Computed values

- MgS<sub>4</sub>Ta<sub>2</sub> (Imm2), neutral S-site vacancy (4-fold site), 35-site supercell, all Δμ = 0 relative to the elemental phases: r²SCAN+D3(BJ) defect formation energy 4.01 eV
- Cu<sub>4</sub>La<sub>4</sub>O<sub>4</sub>SSe<sub>3</sub> (P4mm), neutral Se-site vacancy (site 2 of 2), 32-site supercell, all Δμ = 0 relative to the elemental phases: r²SCAN defect formation energy 3.00 eV
- Ir<sub>3</sub>Mn (I4/mmm), neutral Ir-on-Mn antisite defect, 32-atom cell, Ir-rich growth conditions: BEEF-vdW (remark: doubtful: it includes the strain energy of another functional's geometry) defect formation energy 0.19 eV
- AlAs<sub>4</sub>Ga<sub>3</sub> (Pmm2), neutral Al-on-As antisite defect (next to 2 Al and 2 Ga), 32-site supercell, all Δμ = 0 relative to the elemental phases: rVV10 (remark: doubtful: it includes the strain energy of another functional's geometry) defect formation energy 2.82 eV
- AgCdKS<sub>2</sub> (P2/c), neutral Cd-site vacancy, 30-site supercell, all Δμ = 0 relative to the elemental phases: r²SCAN+SOC (remark: doubtful: it includes the strain energy of another functional's geometry) defect formation energy 2.86 eV
- HfPdSi (P31m), neutral Si-site vacancy (next to 3 Hf and 6 Pd), 27-site supercell, all Δμ = 0 relative to the elemental phases: MACE-MPA-0 (machine-learned potential) defect formation energy 1.72 eV
- Al<sub>3</sub>In<sub>5</sub>PSb<sub>7</sub> (Pm), neutral Sb-site vacancy (site 2 of 7), 32-site supercell, all Δμ = 0 relative to the elemental phases: GGA-PBEsol defect formation energy 2.30 eV
- As<sub>2</sub>BiSc<sub>4</sub> (P2<sub>1</sub>/m), neutral Bi-site vacancy, 28-site supercell, all Δμ = 0 relative to the elemental phases: r²SCAN+D3(BJ) defect formation energy 3.55 eV
- As<sub>2</sub>Ga<sub>3</sub>P (Pm), neutral As-site vacancy (site 2 of 4), 24-site supercell, all Δμ = 0 relative to the elemental phases: PBEsol+D3(BJ) defect formation energy 2.94 eV
- CoTi (Pnma), neutral Co-site vacancy, 32-atom cell, Co-rich growth conditions: MACE-MPA-0 (machine-learned potential) defect formation energy 1.52 eV
- AsF<sub>5</sub>ORb<sub>2</sub> (I4mm), neutral O-site vacancy, 36-site supercell, all Δμ = 0 relative to the elemental phases: r²SCAN defect formation energy 1.85 eV
- C<sub>6</sub>CrNb<sub>4</sub>Zr (P2/m), neutral C-site vacancy (site 1 of 4), 24-site supercell, all Δμ = 0 relative to the elemental phases: PET-OMat-S (machine-learned potential) (remark: not the ground state) defect formation energy 0.11 eV
- Ga<sub>2</sub>La<sub>5</sub>Sn (I4/mcm), neutral Ga-on-La antisite defect (6-fold site), 32-site supercell, all Δμ = 0 relative to the elemental phases: HSE (remark: doubtful: it includes the strain energy of another functional's geometry) defect formation energy 0.12 eV
- Ag<sub>2</sub>Ge<sub>2</sub>LaSr (P-3m1), neutral La-site vacancy, 24-site supercell, all Δμ = 0 relative to the elemental phases: GGA-PBEsol defect formation energy 4.23 eV
- As<sub>4</sub>Ga<sub>4</sub>HgS (Cm), neutral Ga-site vacancy (site 3 of 4), 30-site supercell, all Δμ = 0 relative to the elemental phases: GGA-PBEsol defect formation energy 3.24 eV
- Al<sub>7</sub>As<sub>3</sub>InP<sub>5</sub> (Cm), neutral Cu interstitial, 32-site supercell, all Δμ = 0 relative to the elemental phases: HSE (remark: doubtful: it includes the strain energy of another functional's geometry) defect formation energy 2.09 eV